Calculated properties

DFT (r2SCAN) predicts that AcRhO3 (Pm-3m) has a shear modulus of 87 GPa and an elastic modulus of 228 GPa.